DFT results

At the r²SCAN+rVV10 level, a loss peak (mostly the O-H stretch of OH bonded to Si) in the infrared difference spectrum (after less before, reacting groups only, field normal to the surface, 20 cm-1 line width) of the step O-H* + SiMe3(NEt2) → O-SiMe2(NEt2)* + CH4 on amorphous SiO2 with a surface OH density of 4.1 nm⁻² (1.5 nm² surface cell) (remark: not checked against measurements; one small patch, and a learned potential made the glass; the product may have lower forms) shows an integrated IR intensity of a single line as high as the loss peak, per cell of 60 km/mol.
According to r²SCAN+rVV10, a loss peak (mostly the O-H stretch of hydrogen-bonded OH bonded to two Hf) in the infrared difference spectrum (after less before, reacting groups only, field normal to the surface, 20 cm-1 line width) of the step O-H* + O-MoO2Cl* → (O)2MoO2* + HCl (earlier: MoO2Cl2 binds at O-H and loses Cl as HCl) on hydroxylated (001)-oriented monoclinic HfO2 surface with 7.6 × 10¹⁴ bridging OH/cm² (1.1 nm² surface cell) (remark: not checked against measurements; the product may have lower forms) has an integrated IR intensity of a single line as high as the loss peak, per cell of 2.4 km/mol.
At the r²SCAN+rVV10 level, a loss peak (mostly the Si-H stretch of SiH bonded to three Ge) in the infrared difference spectrum (after less before, reacting groups only, field normal to the surface, 20 cm-1 line width) of the step Si-H* + SiMe3(NMe2) → Si-SiMe3* + HNMe2 on dimerized 2×1 (100) surface of Si0.5Ge0.5 with one hydrogen atom chemisorbed on each dimer atom (1.2 nm² surface cell) (remark: not checked against measurements; one random arrangement of the alloy; the product may have lower forms) shows an integrated IR intensity of a single line as high as the loss peak, per cell of 18 km/mol.
According to r²SCAN+rVV10, a loss peak (mostly the O-H stretch of OH bonded to Ga and In) in the infrared difference spectrum (after less before, reacting groups only, field normal to the surface, 20 cm-1 line width) of the step O-H* + Si2Cl6 → O-Si(SiCl3)Cl2* + HCl (SiCl3 = trichlorosilyl) on amorphous InGaZnO4 with 6.9 OH per nm² (1.2 nm² cell) (remark: not checked against measurements; one small patch, and a learned potential made the glass; the product may have lower forms) has an integrated IR intensity of a single line as high as the loss peak, per cell of 13 km/mol.